Crystal & Space group & Method & Remark & net spin moment [Bohr magnetons per atom] \\
\hline
Ba1 Br4 Pb1 & I4_1/amd & r2SCAN+rVV10 & - & 0.00 \\
Ga2 O5 Ti1 & Cmcm & DFT (r2SCAN) & - & 0.00 \\
O4 Pb1 Ta1 & P-1 & r2SCAN+rVV10 & - & 0.00 \\
potassium tetrafluoroaurate & I4/mcm & DFT (PBE) & - & 0.00 \\
Os1 Re3 Sc1 Si2 & Amm2 & DFT (PBEsol) & - & 0.00 \\
Rb3Au2 & P4/mbm & DFT (r2SCAN) & - & 0.09 \\
dysprosium borate & Ama2 & r2SCAN+rVV10 & 4f moments left out & 0.00 \\
Br6 Rh1 Sn1 Tl1 & R3 & vdW-DF-cx & - & 0.00 \\